DFT results

According to DD-r2SCAN, Nb on C's site in C (Fd-3m) (in its lowest form at each charge) has a transition level above valence band (+1/0) of 2.54 eV, a pressure coefficient of the transition level's height above the valence band (+1/0) of 4 meV/GPa and a pressure coefficient of the transition level's depth below the conduction band (+1/0) of 1 meV/GPa. At the r2SCAN level, lanthanum interstitial in amorphous Al2O3 (mean over the most stable site of each cell) (remark: not checked against measurements; a learned potential made the glass; charge or spin leaves the guest in some cells; a charge between them is left out, as it didn't stay on the guest) shows a transition level above valence band (+3/+1) of 3.15 eV. At the r2SCAN level, substitutional Pd on the Si site in low quartz (silica) (spin state with total moment 1 μB for defect charge -1 and 0 μB for defect charge -2, metastable form of the defect at charge -2) (remark: a lower state was found; this method missed its lab check) shows a transition level above valence band (-1/-2) of 4.57 eV and a transition level below conduction band (-1/-2) of 2.04 eV. At the r2SCAN with HSE06 band edges level, substitutional Cl on the C site in boron carbide (B4C) (Cm, no. 8) (2a site, CN = 4 (B), d_avg = 1.56 Å) (remark: the host's gap may be too narrow) shows a transition level above valence band (+2/+1) of 1.28 eV, a transition level below conduction band (+2/+1) of 2.52 eV, a transition level above valence band (+1/0) of 2.20 eV and a transition level below conduction band (+1/0) of 1.60 eV. According to DD-RSH-CAM, substitutional W on the Hf site in ferroelectric orthorhombic hafnium oxide (remark: spin-orbit coupling matters here, and is left out; less sure for a partly filled d or f shell) has a transition level above valence band (+2/+1) of 3.53 eV, a transition level below conduction band (+2/+1) of 3.57 eV, a transition level above valence band (+1/0) of 3.93 eV, a transition level below conduction band (+1/0) of 3.17 eV, a transition level above valence band (0/-1) of 5.39 eV and a transition level below conduction band (0/-1) of 1.71 eV. At the r2SCAN with HSE06 band edges level, an interstitial Mo atom in hexagonal lanthanum oxide (remark: a lower state may be missing; less sure for a partly filled d or f shell; r2SCAN misplaces the host's 4f levels; a charge may not be stable; the host's gap may be too narrow) shows a transition level above valence band (+3/+2) of 2.96 eV, a transition level below conduction band (+3/+2) of 2.32 eV, a transition level above valence band (+2/+1) of 3.02 eV and a transition level below conduction band (+2/+1) of 2.26 eV. At the DD-RSH-CAM level, substitutional Cr on the Cd site in hexagonal cadmium selenide (remark: spin-orbit coupling matters here, and is left out; less sure for a partly filled d or f shell; this method missed its lab check) shows a transition level above valence band (+1/0) of 0.22 eV and a transition level below conduction band (+1/0) of 1.88 eV. Measurements on CdSe (P63mc) find a defect level above the valence band of 0.64 eV (for Cr, single donor (0/+)). According to HSE06 on r2SCAN geometries, ruthenium interstitial in amorphous Ta2O5 (mean over the most stable site of each cell) (remark: not checked against measurements; a learned potential made the glass; charge or spin leaves the guest in some cells) has a transition level above valence band (0/-1) of 4.49 eV. According to r2SCAN with HSE06 band edges, substitutional Ta on the Zr site in ordered Hf0.5Zr0.5O2 (P-1, no. 2) (ordered alloy) (remark: spin-orbit coupling matters here, and is left out; less sure for a partly filled d or f shell; the host's gap may be too narrow; this method missed its lab check) has a transition level above valence band (+1/0) of 4.52 eV, a transition level below conduction band (+1/0) of 0.85 eV, a transition level above valence band (0/-1) of 4.96 eV and a transition level below conduction band (0/-1) of 0.42 eV. At the DD-PBE0 on r2SCAN geometries level, a single Ga atom inserted into an amorphous SiCN:H network with 39 at.% H (mean over the most stable site of each cell) (remark: not checked against measurements; the glass is a bond-switching model) shows a transition level above valence band (+3/+1) of 0.73 eV and a transition level above valence band (+1/0) of 3.31 eV. At the r2SCAN with HSE06 band edges level, Ba on Ge's site in GeSi3 (P-4m2) (an ordered alloy) (remark: this method missed its lab check) shows a transition level above valence band (0/-1) of 0.60 eV and a transition level below conduction band (0/-1) of 0.33 eV. At the G₀W₀@r2SCAN + r2SCAN relaxation energies level, substitutional Bi on the Zr site in t-zirconia (remark: spin-orbit coupling matters here, and is left out; the host's gap may be too narrow; not converged with the cell's size; not checked against measurements) shows a transition level above valence band (+1/-1) of 2.09 eV. At the dielectric-dependent range-separated hybrid r2SCAN level, the cross-layer V_S–N_S complex in freestanding single-layer 2H-WS2 (remark: such values missed their lab check) shows a transition level above valence band (+1/0) of 1.10 eV, a transition level below conduction band (+1/0) of 1.83 eV, a transition level relative to the vacuum level (+1/0) of -5.34 eV, a transition level above valence band (0/-1) of 1.96 eV, a transition level below conduction band (0/-1) of 0.97 eV and a transition level relative to the vacuum level (0/-1) of -4.47 eV. According to G₀W₀@r2SCAN + r2SCAN+rVV10 relaxation energies, Si on Mo's site in 2H-MoTe2 (P63/mmc) (remark: a charge may not be stable; not converged with the cell's size; not checked against measurements) has a transition level above valence band (-1/-2) of 0.98 eV. At the r2SCAN+rVV10+SOC level, monolayer puckered SnS (free-standing) containing Sn_S (remark: an unsure charge correction; such values missed their lab check) shows a transition level above valence band (-1/-2) of 1.68 eV, a transition level below conduction band (-1/-2) of 0.11 eV and a transition level relative to the vacuum level (-1/-2) of -3.28 eV. At the r2SCAN+rVV10 level, Cr substituting for Mo adjacent to V_S in free-standing monolayer 2H-MoS2 (remark: such values missed their lab check) shows a transition level above valence band (+1/0) of -0.07 eV, a transition level below conduction band (+1/0) of 1.83 eV, a transition level relative to the vacuum level (+1/0) of -6.23 eV, a transition level above valence band (0/-1) of 1.05 eV, a transition level below conduction band (0/-1) of 0.72 eV and a transition level relative to the vacuum level (0/-1) of -5.11 eV. According to HISS, a substitutional Ta atom in diamond cubic silicon (Fd-3m, no. 227) (total spin moment of 0 μB in the +1 charge state and 1 μB in the 0 charge state) (remark: this method missed its lab check) has a transition level above valence band (+1/0) of 0.29 eV and a transition level below conduction band (+1/0) of 1.13 eV. In experiments on Si (Fd-3m), the defect level above the valence band is 0.58 eV (for Ta, donor) and the defect level below the conduction band is 0.58 eV (for Ta, donor). According to r2SCAN+rVV10, isolated In adatom on an unsupported 1T-HfS2 monolayer (remark: the carrier is lower when delocalised; such values missed their lab check) has a transition level above valence band (+2/+1) of -0.71 eV, a transition level below conduction band (+2/+1) of 2.33 eV and a transition level relative to the vacuum level (+2/+1) of -7.42 eV. According to DD-r2SCAN, substitutional Os on the Si site in 4H-silicon carbide (lowest-energy configuration for each charge state) (remark: not checked against measurements) has a transition level above valence band (0/-1) of 2.94 eV, a pressure coefficient of the transition level's height above the valence band (0/-1) of 5 meV/GPa and a pressure coefficient of the transition level's depth below the conduction band (0/-1) of -2 meV/GPa. According to HSE06, an interstitial Ru atom in ordered Sc0.125Al0.875N (Cm, no. 8) (ordered alloy) (remark: a lower state may be missing; not converged with the cell's size; less sure for a partly filled d or f shell; the host's gap may be too narrow; this method missed its lab check) has a transition level above valence band (-1/-2) of 4.42 eV and a transition level below conduction band (-1/-2) of 0.95 eV. At the rev-vdW-DF2 level, free-standing GaSe monolayer with an H adatom (remark: the same atoms are lower as another defect; one charge is never the lowest in HSE06 (negative U); such values missed their lab check) shows a transition level above valence band (+1/0) of 1.33 eV, a transition level below conduction band (+1/0) of 0.53 eV, a transition level relative to the vacuum level (+1/0) of -4.69 eV, a transition level above valence band (0/-1) of 1.30 eV, a transition level below conduction band (0/-1) of 0.57 eV and a transition level relative to the vacuum level (0/-1) of -4.72 eV. According to HSE06, nitrogen substituting for oxygen in amorphous indium gallium zinc oxide (In:Ga:Zn = 10:1:1) (on O site, pre-defect bond distances to Ga/In/In = 1.84/2.04/2.14 Å) (remark: a learned potential made the glass; not checked against measurements, and a related check on crystals missed; one site in one model) has a transition level above valence band (+1/-1) of 1.41 eV. According to DD-RSH-CAM, substitutional B on the O site in cubic scandium oxide (remark: the host's gap may be too wide) has a transition level above valence band (+4/+3) of 4.22 eV, a transition level below conduction band (+4/+3) of 3.06 eV, a transition level above valence band (+3/+2) of 4.76 eV, a transition level below conduction band (+3/+2) of 2.51 eV, a transition level above valence band (0/-1) of 5.26 eV and a transition level below conduction band (0/-1) of 2.02 eV. At the DD-RSH-CAM level, substitutional Ru on the Hf site in zircon-type hafnium silicate (remark: less sure for a partly filled d or f shell) shows a transition level above valence band (+2/+1) of 0.73 eV, a transition level below conduction band (+2/+1) of 8.14 eV, a transition level above valence band (+1/0) of 2.02 eV, a transition level below conduction band (+1/0) of 6.85 eV, a transition level above valence band (0/-1) of 2.99 eV and a transition level below conduction band (0/-1) of 5.87 eV.